Calculated properties

r²SCAN predicts that F trapped at a vacancy of Al in RuAl (Pm-3m) (F next to 2 Al and 2 Ru, one Ru atom moved from its own site to a site of Al, including the vacancy's formation, F taken from F2 gas, removed Al referred to the pure element) (remark: not checked against measurements) has a solution energy without ZPE correction of 1.67 eV and a dissolution energy including zero-point vibrational energy of 1.68 eV.